First-principles data

CoPdO3 in R3 (R3 order with 62% unlike pairs) was studied in r²SCAN, where its volumetric mass density equals 7.154 g cm⁻³, its average nearest-neighbor distance equals 1.941 Å, its a-axis length equals 4.994 Å and its length of lattice vector c equals 27.51 Å.

Within GAM, Ca₃NiO₄ in #167 is found to have a net magnetization of 0.2 μ_B/atom.

C10H6In2F4N4 in C2/m was studied in r2SCAN+D3(BJ), where its ΔHf equals -0.3 eV atom⁻¹.

Within LDA, Hf₂VRu in #123 (remark: not the ground state) is found to have an average DOS within approximately ±0.2 eV of the Fermi level of 1.414 states/eV per atom, a mean carrier speed at the Fermi energy of 3.208 10⁵ m/s and a highest spin magnetic moment among all atomic sites of 0.000 μB.

Within optPBE-vdW, In2SnN in P63/mmc is found to have a ΔHf of 0.2 eV atom⁻¹.

Within r²SCAN, NiOF₃ in #12 is found to have a highest spin magnetic moment among all atomic sites of 2.047 μB.

Within PBEsol, Ca₃GeO₅ in #215 (-1% biaxial strain in the (001) plane) is found to have a calculated Eg (direct) of 2.669 eV.

RbPbIBr₂ in #36 was studied in PBEsol, where its electron band mass equals 0.48 m_0.

Within HSE06, monoclinic SrBiO₃ (+2.25% shear strain between [100] and [010]) is found to have an average nearest-neighbor distance of 2.209 Å, a shortest Bi nearest-neighbour distance of 2.094 Å and a maximum first-shell bond length around bismuth of 2.354 Å.

Within r2SCAN+D3(BJ), ZrTi₂Se₆ in #12 is found to have an a-axis length of 16.22 Å, a b of 3.631 Å, a length of lattice vector c of 7.565 Å, a volumetric mass density of 5.130 g cm⁻³, an average nearest-neighbor distance of 2.565 Å and a conventional unit-cell parameter β of 106.3 °.

Within vdW-DF-cx, C₄H₄Cl₂ in #2 is found to have an electron band mass of 1.49 m_0.

FeIr₄In₃ in #123 (on the lattice of FeIr4Al3) was studied in r2SCAN+rVV10, where its net magnetization equals 0.5 μ_B/atom.